{"formula": "CePt5", "sg": "#191", "xc": "WC", "net magnetic moment μ [μB/atom]": 0.07}
{"formula": "Ca2VO3", "sg": "#71", "case": "-1.6% uniaxial strain parallel to [010]", "xc": "r²SCAN+D3(BJ)", "net magnetic moment μ [μB/atom]": 0.00}
{"formula": "TiW2Co", "sg": "#44", "xc": "WC", "net magnetic moment μ [μB/atom]": 0.32}
{"formula": "Nb3CoAl3Ga2", "sg": "#189", "case": "fixed Nb3CoAl3Si2 cell", "xc": "LDA", "net magnetic moment μ [μB/atom]": 0.00}
{"formula": "TaTi4CN4", "sg": "P3m1", "xc": "rSCAN", "net magnetic moment μ [μB/atom]": 0.19}
{"formula": "CuMnAs", "sg": "#129", "case": "(001) biaxial strain, ε = -3%", "xc": "r²SCAN", "remark": "not the ground state; doubtful: it relaxed to a cell whose proportions differ from the given one's by over 8%", "net magnetic moment μ [μB/atom]": 1.42}
{"formula": "hexagonal Gd2O3", "sg": "P-3m1", "case": "-2.4% biaxial strain in the (10-10) plane", "xc": "HISS", "net magnetic moment μ [μB/atom]": 2.80}
{"formula": "NiZrO3", "sg": "#148", "case": "(10-10) biaxial strain, ε = +1.5%", "xc": "TASK", "net magnetic moment μ [μB/atom]": 0.40}
{"formula": "WNbFe", "sg": "#74", "xc": "PBEsol", "net magnetic moment μ [μB/atom]": 0.32}
{"formula": "RbCrS2", "sg": "R3m", "case": "-1% biaxial strain in the (10-10) plane", "xc": "r²SCAN", "net magnetic moment μ [μB/atom]": 0.75}
{"formula": "rutile vanadium dioxide", "case": "P = 2.5 GPa", "xc": "r²SCAN+SOC", "net magnetic moment μ [μB/atom]": 0.33}
{"formula": "ErPtP", "sg": "F-43m", "xc": "PBEsol", "net magnetic moment μ [μB/atom]": 0.94}
{"formula": "AgCuF6", "sg": "P312", "xc": "LDA+U", "net magnetic moment μ [μB/atom]": 0.00}
{"formula": "CrWSb4", "sg": "#97", "xc": "OFR2", "net magnetic moment μ [μB/atom]": 0.43}
{"formula": "nickel metasilicate", "sg": "#148", "xc": "SCAN", "net magnetic moment μ [μB/atom]": 0.40}
{"formula": "Li2MoOF5", "sg": "#8", "xc": "r²SCAN", "net magnetic moment μ [μB/atom]": 0.11}